An O atom (bonded to 1 In, 1 Ga and 2 Zn; 3.34 Å from the defect) at interstitial H (charge +1; as a hydroxyl; nearest metals In at 2.6 Å, In at 2.6 Å, Ga at 2.8 Å, Zn at 3.1 Å and In at 3.1 Å) in low-density non-crystalline InGaZnO4 (mass density 5.53 g/cm³) was studied in LAK on r²SCAN geometries (remark: such values missed their lab check; a learned potential made the glass; includes a lasting rearrangement of the glass), where its electric quadrupole coupling constant C_Q of the O-17 nucleus equals 1.36 MHz.